DFT results

According to Boltzmann equation in r²SCAN+rVV10, HgSiSb2 (I-42d) has a ratio of coherence conductivity κ_c to total lattice thermal conductivity κ_L at 300 K (BTE with the r2SCAN functional) of 6.08 % and a mean ratio of phonon line width to phonon frequency at 300 K (DFT-BTE, r2SCAN) of 2.50 %.
At the Boltzmann equation in r²SCAN+rVV10 level, SnSeS (P21/c, no. 14) shows a ratio of coherence conductivity κ_c to total lattice thermal conductivity κ_L at 300 K (BTE with the r2SCAN functional) of 4.96 %, a r2SCAN Boltzmann-transport lattice thermal conductivity anisotropy (highest/lowest direction) at 300 K of 2.31, a lowest directional κ_L at 300 K (r2SCAN, phonon BTE) of 0.78 W/(m K), a mean ratio of phonon line width to phonon frequency at 300 K (DFT-BTE, r2SCAN) of 1.79 % and a direction-averaged lattice thermal conductivity κ_L at 300 K from dispersion-corrected r2SCAN of 1.24 W/(m K).
According to Boltzmann equation in r²SCAN, Bi3Mo2SbO12 (P1) has a ratio of coherence conductivity κ_c to total lattice thermal conductivity κ_L at 300 K (BTE with the r2SCAN functional) of 36.23 %, a r2SCAN Boltzmann-transport lattice thermal conductivity anisotropy (highest/lowest direction) at 300 K of 1.64, a lowest directional κ_L at 300 K (r2SCAN, phonon BTE) of 1.07 W/(m K), a mean ratio of phonon line width to phonon frequency at 300 K (DFT-BTE, r2SCAN) of 4.71 % and an orientation-averaged phonon thermal conductivity at 300 K from r²SCAN Boltzmann transport calculations of 1.48 W/(m K).
At the Boltzmann equation in r²SCAN level, Al2Ge2O7 (C2/c, no. 15) shows a ratio of coherence conductivity κ_c to total lattice thermal conductivity κ_L at 300 K (BTE with the r2SCAN functional) of 4.60 %, a r2SCAN Boltzmann-transport lattice thermal conductivity anisotropy (highest/lowest direction) at 300 K of 1.07, a lowest directional κ_L at 300 K (r2SCAN, phonon BTE) of 11.63 W/(m K), a mode-averaged phonon linewidth normalized by frequency at 300 K with the r2SCAN meta-GGA of 1.3 % and an orientation-averaged phonon thermal conductivity at 300 K from r²SCAN Boltzmann transport calculations of 12.09 W/(m K).
At the Boltzmann equation in r²SCAN level, Ca3Ti2O7 (Cmc21) shows a ratio of coherence conductivity κ_c to total lattice thermal conductivity κ_L at 300 K (BTE with the r2SCAN functional) of 31.91 %, a r2SCAN Boltzmann-transport lattice thermal conductivity anisotropy (highest/lowest direction) at 300 K of 1.09, a lowest directional κ_L at 300 K (r2SCAN, phonon BTE) of 3.32 W/(m K), a mode-averaged phonon linewidth normalized by frequency at 300 K with the r2SCAN meta-GGA of 3.8 % and an orientation-averaged phonon thermal conductivity at 300 K from r²SCAN Boltzmann transport calculations of 3.50 W/(m K).
According to Boltzmann equation in r²SCAN, CaCu2O4 (I41/a, no. 88) has a ratio of coherence conductivity κ_c to total lattice thermal conductivity κ_L at 300 K (BTE with the r2SCAN functional) of 1.96 %, a r2SCAN Boltzmann-transport lattice thermal conductivity anisotropy (highest/lowest direction) at 300 K of 1.33, a smallest principal value of the lattice thermal conductivity tensor at 300 K calculated with the r²SCAN functional of 15.0 W/(m K), a mean ratio of phonon line width to phonon frequency at 300 K (DFT-BTE, r2SCAN) of 0.96 % and an orientation-averaged phonon thermal conductivity at 300 K from r²SCAN Boltzmann transport calculations of 16.67 W/(m K).
According to Boltzmann equation in r²SCAN, rock-salt SrO (Fm-3m) has a ratio of coherence conductivity κ_c to total lattice thermal conductivity κ_L at 300 K (BTE with the r2SCAN functional) of 1.00 %, a r2SCAN Boltzmann-transport lattice thermal conductivity anisotropy (highest/lowest direction) at 300 K of 1.00, a lowest directional κ_L at 300 K (r2SCAN, phonon BTE) of 13.41 W/(m K), a mean ratio of phonon line width to phonon frequency at 300 K (DFT-BTE, r2SCAN) of 2.90 % and a Tr(κ_L)/3 (r2SCAN, T = 300 K) of 13.41 W/(m K). Experimentally, it has a thermal conductivity of 10 W/(m K) (ceramic, 298 K).
According to Boltzmann equation in r²SCAN, FeSi-type ruthenium monosilicide has a ratio of coherence conductivity κ_c to total lattice thermal conductivity κ_L at 300 K (BTE with the r2SCAN functional) of 1.05 %, a r2SCAN Boltzmann-transport lattice thermal conductivity anisotropy (highest/lowest direction) at 300 K of 1.00, a lowest directional κ_L at 300 K (r2SCAN, phonon BTE) of 16.02 W/(m K), a mean ratio of phonon line width to phonon frequency at 300 K (DFT-BTE, r2SCAN) of 0.65 % and a Tr(κ_L)/3 (r2SCAN, T = 300 K) of 16.0 W/(m K).
According to Boltzmann equation in r²SCAN, K4BeAs2 (R-3m, no. 166) has a ratio of coherence conductivity κ_c to total lattice thermal conductivity κ_L at 300 K (BTE with the r2SCAN functional) of 10.09 %, a r2SCAN Boltzmann-transport lattice thermal conductivity anisotropy (highest/lowest direction) at 300 K of 1.21, a lowest directional κ_L at 300 K (r2SCAN, phonon BTE) of 1.08 W/(m K), a mean ratio of phonon line width to phonon frequency at 300 K (DFT-BTE, r2SCAN) of 3.48 % and a Tr(κ_L)/3 (r2SCAN, T = 300 K) of 1.2 W/(m K).
At the Boltzmann equation in r²SCAN level, LiGaSi (F-43m) shows a ratio of coherence conductivity κ_c to total lattice thermal conductivity κ_L at 300 K (BTE with the r2SCAN functional) of 0.95 %, a r2SCAN Boltzmann-transport lattice thermal conductivity anisotropy (highest/lowest direction) at 300 K of 1.00, a lowest directional κ_L at 300 K (r2SCAN, phonon BTE) of 12.06 W/(m K), a mean ratio of phonon line width to phonon frequency at 300 K (DFT-BTE, r2SCAN) of 1.94 % and an orientation-averaged phonon thermal conductivity at 300 K from r²SCAN Boltzmann transport calculations of 12.06 W/(m K).
According to Boltzmann equation in r²SCAN+rVV10, LiHgVO4 (P-421m, no. 113) has a ratio of coherence conductivity κ_c to total lattice thermal conductivity κ_L at 300 K (BTE with the r2SCAN functional) of 14.39 %, a maximum-to-minimum directional phonon thermal conductivity ratio at 300 K from vdW-corrected r²SCAN of 3.48, a lowest directional κ_L at 300 K (r2SCAN, phonon BTE) of 1.04 W/(m K), a r2SCAN+vdW average phonon linewidth-to-frequency ratio at 300 K of 3.5 % and an orientation-averaged phonon thermal conductivity at 300 K from r²SCAN Boltzmann transport calculations of 2.77 W/(m K).
According to Boltzmann equation in r²SCAN, Ca4Bi2O9 (P-3c1) has a ratio of coherence conductivity κ_c to total lattice thermal conductivity κ_L at 300 K (BTE with the r2SCAN functional) of 6.82 %, a r2SCAN Boltzmann-transport lattice thermal conductivity anisotropy (highest/lowest direction) at 300 K of 1.16, a lowest directional κ_L at 300 K (r2SCAN, phonon BTE) of 5.23 W/(m K), a mean ratio of phonon line width to phonon frequency at 300 K (DFT-BTE, r2SCAN) of 1.82 % and a Tr(κ_L)/3 (r2SCAN, T = 300 K) of 5.79 W/(m K).